Computed values

- C16H4F6P2Te2 in P-1: DD-RSH-CAM computed electronic band gap 2.43 eV
- A7 P, -3% biaxial strain in the (0001) plane: r²SCAN+D3(BJ) εzz (z normal to the (0001) plane) 2.650 %
- Sb2Ta3 in R-3m: DFT-LDA density of electronic states g(E) within roughly 0.2 eV on either side of the Fermi level 0.601 states/eV per atom
- Al2As3B3Sb2 in Imm2, +3% uniaxial strain along [010]: SCAN+rVV10 density of electronic states g(E) within roughly 0.2 eV on either side of the Fermi level 0.099 states/eV per atom
- IrLiMnO6 in P-31m: DFT (PBEsol) computed electronic band gap 0.00 eV
- Fe3Al2 in Fdd2, -2.4% biaxial strain in the (010) plane: OFR2 spin polarization around the Fermi energy -30.15 %, largest local magnetic moment (spin contribution) 2.143 μB
- PtPd3Ni4 in I4/mmm, +3% biaxial strain in the (001) plane: EAM (force field) E_strain 6.892 meV per atom, half-trace of the in-plane stress tensor (compression negative) 2.524 GPa
- HfMnPt2 in P4/mmm: LDA (VWN) total magnetic moment per atom 0.72 μB/atom
- Pb2S3Sn in P-3m1: MACE-MPA-0 (machine-learned potential) VRH shear modulus G 23.69 GPa, Young's modulus E in the Hill approximation 61.53 GPa, elastic stiffness coefficient c11 81.87 GPa, elastic stiffness coefficient c12 30.91 GPa, elastic stiffness coefficient c13 41.22 GPa, elastic stiffness coefficient c33 67.79 GPa
- C4SZr8 in P-4m2: r2SCAN meta-GGA E_form -0.88 eV/atom
- In2Ga2S5Se in C2: vdW-DF-cx average volume per atom 21.2 A^3/atom
- C7H5NO5 in P-1: SevenNet-0+D3(BJ) (machine-learned potential) E_form -0.47 eV/atom
- ordered TaMn2Ge0.5Si0.5 in P4/mmm: PET-OMat-S (machine-learned potential) E_form -0.27 eV/atom
- PbPd2 in P63/mmc, -1% biaxial strain in the (0001) plane: DFT (PBEsol) average volume per atom 17.3 A^3/atom
- BiCsNaTl in R3m: HSE06 hybrid DFT computed minimum vertical band gap 1.056 eV
- CrMnTa2 in Fm-3m: DFT (PBEsol) (remark: without LO-TO splitting) highest optical phonon frequency at Γ 276 cm^-1